bare α-Al2O3(0001), reaction Al(SCH3)3* + 3 H* (on O) → Al vacancy holding 3 H + Al(SCH3)3(g) at a top Al atom (originally bonded to 3 O), 1.37 nm² cell
functional: r²SCAN+rVV10
remark: not checked against measurements
desorption energy of the etching product: 6.59 eV

HfF4(100) carrying one additional HfF4 formula unit, reaction HfH4* → HfH4(g) at the added Hf atom (originally bonded to 6 F), simulation cell with a 1.52 nm² cross-section parallel to the surface
functional: rev-vdW-DF2//r²SCAN+rVV10
remark: not checked against measurements
desorption energy of the etching product: 3.60 eV

LaCl3(10-10), reaction La(OCH3)2* + Cl* → La vacancy + LaCl(OCH3)2(g) at a top La atom (originally bonded to 8 Cl), 1.96 nm² cell
functional: r²SCAN+rVV10
remark: not checked against measurements
desorption energy of the etching product: 5.01 eV

(110) facet of α-PdCl2, reaction PdBr* + Cl* → Pd vacancy + PdClBr(g) at a top Pd atom (originally bonded to 4 Cl), simulation cell with a 1.55 nm² cross-section parallel to the surface
functional: RPBE//r²SCAN+rVV10
remark: not checked against measurements; another spin state is close in energy
desorption energy of the etching product: 2.31 eV

(001) SnF4, reaction SnH2* + 2 F* → Sn vacancy + SnH2F2(g) at a top Sn atom (originally bonded to 6 F), simulation cell with a 1.65 nm² cross-section parallel to the surface
functional: RPBE//r²SCAN+rVV10
remark: not checked against measurements; a state may be metastable
desorption energy of the etching product: 1.66 eV

YF3(010) carrying one additional YF3 formula unit, reaction YCl2* + F* → YFCl2(g) at the added Y atom (originally bonded to 6 F), simulation cell with a 1.66 nm² cross-section parallel to the surface
functional: RPBE//r²SCAN+rVV10
remark: not checked against measurements
desorption energy of the etching product: 1.38 eV

(01-12) InF3, reaction In(en)* + 3 F* → In vacancy + InF3(en)(g) (en = ethylenediamine) at a top In atom (originally bonded to 6 F), simulation cell with a 1.17 nm² cross-section parallel to the surface
functional: HSE06-D3(BJ)//r²SCAN+rVV10
remark: not checked against measurements
desorption energy of the etching product: 5.18 eV

GaF3(01-12) (6-fold coordinated site), reaction Ga(C2H5)3* → Ga vacancy + Ga(C2H5)3(g) at a top Ga atom (originally bonded to 6 F), simulation cell with a 2.01 nm² cross-section parallel to the surface
functional: HSE06-D3(BJ)//r²SCAN+rVV10
remark: not checked against measurements; a state may be metastable
desorption energy of the etching product: 2.85 eV

amorphous ZrF4, reaction Zr(acac)3* + F* → Zr vacancy + ZrF(acac)3(g) at a top Zr atom (originally bonded to 6 F), 1.39 nm² cell
functional: r²SCAN+rVV10
remark: not checked against measurements; a state may be metastable; crowded by its periodic images; one site of one small amorphous model
desorption energy of the etching product: 3.25 eV

(10-14) MnCl2, reaction Mn(NH2)2* → Mn vacancy + Mn(NH2)2(g) at a top Mn atom (originally bonded to 5 Cl), simulation cell with a 1.58 nm² cross-section parallel to the surface
functional: ωB97M-V//r²SCAN+rVV10
remark: not checked against measurements
desorption energy of the etching product: 3.84 eV

(110) NiF2, reaction Ni(NH3)2* + 2 F* → Ni vacancy + NiF2(NH3)2(g) at a top Ni atom (originally bonded to 5 F), simulation cell with a 1.20 nm² cross-section parallel to the surface
functional: rev-vdW-DF2//r²SCAN+rVV10
remark: not checked against measurements; a structure isn't fully relaxed; another spin state is close in energy; its electronic state is in doubt
desorption energy of the etching product: 3.42 eV

fluorinated monoclinic HfO2(-111), with 18.3 F per nm², reaction HfCl4* → Hf vacancy + HfCl4(g) at a top Hf atom (originally bonded to 6 F; already out on the surface, 6.3 Å from its lattice site), in a rebuilt form of the surface, 1.31 nm² cell
functional: r²SCAN+rVV10
remark: not checked against measurements; a state may be metastable; includes a rearrangement of the surface; the surface has many rebuilt forms, and lower ones may exist; the surface is metastable, as it has a lower form
desorption energy of the etching product: 2.16 eV

α-AlF3(01-12) with one added AlF3 unit, reaction Al(THF)* + 3 F* → AlF3(THF)(g) at the added Al atom (originally bonded to 5 F), 1.92 nm² cell
functional: ωB97M-V//r²SCAN+rVV10
remark: not checked against measurements; a state may be metastable
desorption energy of the etching product: 2.75 eV

(100)-oriented MgO with a clean surface, reaction MgCl2(N2H4)* + 2 H* (on O) → Mg vacancy holding 2 H + MgCl2(N2H4)(g) at a top Mg atom (originally bonded to 5 O), simulation cell with a 1.41 nm² cross-section parallel to the surface
functional: HSE06-D3(BJ)//r²SCAN+rVV10
remark: not checked against measurements; a state may be metastable
desorption energy of the etching product: 3.50 eV

(110) CuCl, reaction Cu(NMe2)* → Cu vacancy + Cu(NMe2)(g) at a top Cu atom (originally bonded to 3 Cl), simulation cell with a 1.60 nm² cross-section parallel to the surface
functional: ωB97M-V//r²SCAN+rVV10
remark: not checked against measurements; the whole slab distorted, so it may not be the real surface
desorption energy of the etching product: 3.31 eV

clean Y2O3(111), bixbyite (D5_3) structure, reaction Y(tfac)3* + 3 H* (on O) → Y vacancy holding 3 H + Y(tfac)3(g) (tfac = trifluoroacetylacetonate) at a top Y atom (originally bonded to 5 O), simulation cell with a 1.94 nm² cross-section parallel to the surface
functional: ωB97M-V//r²SCAN+rVV10
remark: not checked against measurements; a state may be metastable
desorption energy of the etching product: 6.51 eV

chlorine-terminated m-HfO2(-111) with a Cl surface density of 9.2 nm⁻², reaction Hf(SCH3)4* → Hf vacancy + Hf(SCH3)4(g) at a top Hf atom (originally bonded to 4 O and 3 Cl), simulation cell with a 1.31 nm² cross-section parallel to the surface
functional: RPBE//r²SCAN+rVV10
remark: not checked against measurements; includes the strain of a crowded layer; may include a rearrangement of the surface
desorption energy of the etching product: -0.48 eV

β-PbF2(111), reaction Pb(C2H5)2* → Pb vacancy + Pb(C2H5)2(g) at a top Pb atom (originally bonded to 7 F), 1.35 nm² cell
functional: rev-vdW-DF2//r²SCAN+rVV10
remark: not checked against measurements; a state may be metastable; includes a rearrangement of the surface; may include a rearrangement of the surface; the vacancy's form may be peculiar to r2SCAN+rVV10
desorption energy of the etching product: 1.35 eV

(110) ZnF2, reaction Zn(CF3COO)2* → Zn vacancy + Zn(CF3COO)2(g) at a top Zn atom (originally bonded to 5 F), simulation cell with a 1.65 nm² cross-section parallel to the surface
functional: HSE06-D3(BJ)//r²SCAN+rVV10
remark: not checked against measurements; a state may be metastable
desorption energy of the etching product: 3.59 eV

(001) CuCl2, reaction Cu(CF3COO)* + Cl* → Cu vacancy + CuCl(CF3COO)(g) at a top Cu atom (originally bonded to 4 Cl), simulation cell with a 1.67 nm² cross-section parallel to the surface
functional: rev-vdW-DF2//r²SCAN+rVV10
remark: not checked against measurements; a lower magnetic state may exist; its electronic state is in doubt
desorption energy of the etching product: 2.34 eV

surface-fluorinated β-Ga2O3(010), 11.6 F nm⁻², reaction Ga(NH2)2* + F* → Ga vacancy + GaF(NH2)2(g) at a top Ga atom (originally bonded to 3 F and 2 O), simulation cell with a 1.37 nm² cross-section parallel to the surface
functional: rev-vdW-DF2//r²SCAN+rVV10
remark: not checked against measurements; the surface is metastable, as it has a lower form
desorption energy of the etching product: 5.33 eV

fluorinated rutile SnO2(110), with 9.3 F per nm², reaction Sn(NMe2)* + 3 F* → Sn vacancy + SnF3(NMe2)(g) at a top Sn atom (originally bonded to 5 O and 1 F), 1.29 nm² cell
functional: rev-vdW-DF2//r²SCAN+rVV10
remark: not checked against measurements; a ligand is more a radical than an anion; electrons also move or pair; its electronic state is in doubt; sensitive to the slab's thickness
desorption energy of the etching product: 5.41 eV

(100)-oriented CaO with a clean surface, reaction CaCl2(NH3)* + 2 H* (on O) → Ca vacancy holding 2 H + CaCl2(NH3)(g) at a top Ca atom (originally bonded to 5 O), simulation cell with a 1.37 nm² cross-section parallel to the surface
functional: r²SCAN+rVV10
remark: not checked against measurements; a state may be metastable
desorption energy of the etching product: 3.68 eV

fluorinated anatase TiO2 (101) slab with 10.3 F atoms per square nanometre, reaction Ti(HCOO)4* → Ti vacancy + Ti(HCOO)4(g) at a top Ti atom (originally bonded to 4 O and 2 F), simulation cell with a 1.16 nm² cross-section parallel to the surface
functional: rev-vdW-DF2//r²SCAN+rVV10
remark: not checked against measurements
desorption energy of the etching product: 3.04 eV

fivefold site of ScF3(100), reaction Sc(CH3COO)2* + F* → Sc vacancy + ScF(CH3COO)2(g) at a top Sc atom (originally bonded to 5 F), simulation cell with a 1.62 nm² cross-section parallel to the surface
functional: RPBE//r²SCAN+rVV10
remark: not checked against measurements; a state may be metastable; includes a rearrangement of the surface; the vacancy's form may be peculiar to r2SCAN+rVV10
desorption energy of the etching product: 3.98 eV

(0001) LaF3, reaction La(CF3COO)2* + F* → La vacancy + LaF(CF3COO)2(g) at a top La atom (originally bonded to 9 F), simulation cell with a 1.33 nm² cross-section parallel to the surface
functional: rev-vdW-DF2//r²SCAN+rVV10
remark: not checked against measurements
desorption energy of the etching product: 5.45 eV

CrF3(01-12) at its fivefold site, reaction CrCl* + 2 F* → Cr vacancy + CrF2Cl(g) at a top Cr atom (originally bonded to 5 F), 1.27 nm² cell
functional: RPBE//r²SCAN+rVV10
remark: not checked against measurements; a state may be metastable; includes a rearrangement of the surface
desorption energy of the etching product: 2.87 eV

SrF2(111), reaction Sr(NMe2)2* → Sr vacancy + Sr(NMe2)2(g) at a top Sr atom (originally bonded to 7 F), 1.29 nm² cell
functional: rev-vdW-DF2//r²SCAN+rVV10
remark: not checked against measurements
desorption energy of the etching product: 5.13 eV

(111) CdF2, reaction CdBr* + F* → Cd vacancy + CdFBr(g) at a top Cd atom (originally bonded to 7 F), simulation cell with a 1.50 nm² cross-section parallel to the surface
functional: r²SCAN+rVV10
remark: not checked against measurements
desorption energy of the etching product: 4.72 eV

(111)-oriented Cu2O with a clean surface, reaction CuCl(py)2* + H* (on O) → Cu vacancy holding 1 H + CuCl(py)2(g) (py = pyridine) at a top Cu atom (originally bonded to 1 O), simulation cell with a 1.24 nm² cross-section parallel to the surface
functional: r²SCAN+rVV10
remark: not checked against measurements; another spin state is close in energy; crowded by its periodic images; its electronic state is in doubt
desorption energy of the etching product: 3.75 eV

clean α-Fe2O3(01-12), reaction Fe(hfac)3* + 3 H* (on O) → Fe vacancy holding 3 H + Fe(hfac)3(g) at a top Fe atom (originally bonded to 5 O), simulation cell with a 1.35 nm² cross-section parallel to the surface
functional: r²SCAN+rVV10
remark: not checked against measurements; a state may be metastable; another spin state is close in energy; crowded by its periodic images
desorption energy of the etching product: 3.73 eV

(110) MgF2, reaction Mg(OiPr)* + F* → Mg vacancy + MgF(OiPr)(g) at a top Mg atom (originally bonded to 5 F), simulation cell with a 1.58 nm² cross-section parallel to the surface
functional: HSE06-D3(BJ)//r²SCAN+rVV10
remark: not checked against measurements
desorption energy of the etching product: 6.30 eV